Calculated properties

Formula	Symmetry	Functional	Result
K$_2$PuO$_4$	No. 139	r2SCAN+U	Pu-projected spin moment magnitude from a calculation with spin-orbit coupling 1.69 μ_B
SrMn$_2$Pt$_3$	No. 191	DFT-r2SCAN	Mn-projected spin moment magnitude from a calculation with spin-orbit coupling 3.97 μ_B
Hf$_2$FePdCu$_2$Al$_2$	No. 115	DFT-r2SCAN	Fe-projected spin moment magnitude from a calculation with spin-orbit coupling 1.93 μ_B
NaBa$_4$Am$_3$O$_{12}$	No. 229	DFT-r2SCAN	Am-projected spin moment magnitude from a calculation with spin-orbit coupling 3.56 μ_B
NbV3Te8	Cm	r2SCAN+rVV10	V-projected spin moment magnitude from a calculation with spin-orbit coupling 1.69 μ_B
MgCoRhSn	No. 216	DFT-r2SCAN	Co-projected spin moment magnitude from a calculation with spin-orbit coupling 1.43 μ_B
ScHfZrRh	P4mm	DFT-r2SCAN	Sc-projected spin moment magnitude from a calculation with spin-orbit coupling 0.21 μ_B; Zr-projected spin moment magnitude from a calculation with spin-orbit coupling 0.21 μ_B; total m$_s$ (with SOC) 0.71 μB per formula unit
YHf$_2$Zn$_9$	No. 166	DFT-r2SCAN	Hf-projected spin moment magnitude from a calculation with spin-orbit coupling 0.42 μ_B; total m$_s$ (with SOC) 1.67 μB per formula unit
Li$_2$YbSnO$_4$	No. 44	DFT-r2SCAN	Yb-projected spin moment magnitude from a calculation with spin-orbit coupling 0.31 μ_B
Tl$_2$CuCdF$_6$	No. 139	r2SCAN+U	Cu-projected spin moment magnitude from a calculation with spin-orbit coupling 0.80 μ_B
Ba$_2$AgNpS$_5$	No. 36	r2SCAN+rVV10	Np-projected spin moment magnitude from a calculation with spin-orbit coupling 2.25 μ_B
MnAuZn$_6$	No. 123	DFT-r2SCAN	Mn-projected spin moment magnitude from a calculation with spin-orbit coupling 3.58 μ_B; total m$_s$ (with SOC) 3.50 μB per formula unit